compound & symmetry & case & theory & result \\
\hline
Sn3PbS2Se2 & - & sheet, +1.5% biaxial strain in its plane & DFT (PBEsol) & mean nearest-neighbour (NN) spacing 2.652 angstrom; thickness between the outermost atoms 2.792 angstrom; minimum first-shell distance around Pb 2.660 angstrom; longest Pb–X distance (X = first-shell neighbor) 3.112 angstrom \\
cubic Li3Bi & Fm-3m & -2.25% uniaxial strain along [111], other dimensions held & DFT (PBEsol) & mean nearest-neighbour (NN) spacing 2.813 angstrom; minimum first-shell distance around Li 2.812 angstrom; longest Li–X distance (X = first-shell neighbor) 2.870 angstrom \\
Be₁₂Co & #139 & ε_biax = -1.5% in the (001) plane, all other strains zero & DFT (PBEsol) & mean nearest-neighbour (NN) spacing 2.098 angstrom; minimum first-shell distance around Be 2.035 angstrom; longest Be–X distance (X = first-shell neighbor) 2.556 angstrom \\
Al₂InO₆Sc & #146 & uniaxial ε_[0001] = -4.5%, ε⊥ = 0 & DFT (PBE) & mean nearest-neighbour (NN) spacing 1.922 angstrom; minimum first-shell distance around Al 1.876 angstrom; longest Al–X distance (X = first-shell neighbor) 1.960 angstrom \\
GaGe₂SbTe₅ & #156 & constrained to the ScGe₂SbTe₅ lattice & r2SCAN+rVV10 & mean nearest-neighbour (NN) spacing 2.918 angstrom; ⟨dNN⟩ (Ga site, 6-fold coordination) 2.928 angstrom \\
OZn & - & nanosheet, +3% equibiaxial in-plane strain & DFT (PBEsol) & mean nearest-neighbour (NN) spacing 2.049 angstrom; thickness between the outermost atoms 0.000 angstrom; minimum first-shell distance around O 2.049 angstrom; longest O–X distance (X = first-shell neighbor) 2.049 angstrom \\
GeSb₂Se₄ & - & nanosheet, +1.2% equibiaxial in-plane strain & rev-vdW-DF2 & mean nearest-neighbour (NN) spacing 2.795 angstrom; thickness between the outermost atoms 10.39 angstrom; minimum first-shell distance around Se 2.653 angstrom; longest Se–X distance (X = first-shell neighbor) 3.012 angstrom \\
WTeSe & - & sheet, on the lattice of WTeS & DFT (PBEsol) & mean nearest-neighbour (NN) spacing 2.571 angstrom; thickness between the outermost atoms 3.840 angstrom; ⟨dNN⟩ (Se site, 3-fold coordination) 2.514 angstrom \\
Li₂PbTl & #225 & constrained to the Li₂CdPb lattice & DFT (PBE) & mean nearest-neighbour (NN) spacing 2.969 angstrom; ⟨dNN⟩ (Tl site, 8-fold coordination) 2.969 angstrom \\
AlGaIn₆Se₈ & #38 & constrained to the In₆AlGaTe₈ lattice & r2SCAN meta-GGA & mean nearest-neighbour (NN) spacing 2.626 angstrom; ⟨dNN⟩ (Se site, 2-fold coordination) 2.555 angstrom \\
InGaAlP3 & Cm & +1.5% biaxial strain in the (100) plane, other dimensions held & DFT (PBE) & mean nearest-neighbour (NN) spacing 2.428 angstrom; minimum first-shell distance around Ga 2.402 angstrom; longest Ga–X distance (X = first-shell neighbor) 2.441 angstrom \\
BiS₉Sb₅ & - & nanosheet & DFT (PBE) & mean nearest-neighbour (NN) spacing 2.713 angstrom; thickness between the outermost atoms 6.557 angstrom; cell parameter a 3.943 angstrom; length of lattice vector b 20.52 angstrom; average distance from the S site to its first coordination shell 2.808 angstrom \\